Computed values

According to optB88-vdW//rev-vdW-DF2, the loss of one H atom from adsorbed CH₃C(O)NCH₂ to the Ru(0001) surface, leaving CH₃C(O)NCH* and H* (remark: the same calculation in rev-vdW-DF2 missed its lab check) has an activation barrier from the adsorbed reactant of 0.59 eV and an energy of the transition state relative to the gas-phase reactant of -2.28 eV. According to RPBE//rev-vdW-DF2, the reaction CH3OH* → CH3O* + H* on Mo(110) precovered with 6.2 Br per nm² (1.12 nm² cell) has an activation barrier from the adsorbed reactant of 0.52 eV, a reverse activation barrier from the separately adsorbed products of 1.63 eV and an energy of the transition state less that on the clean surface, both relative to the gas of 0.35 eV.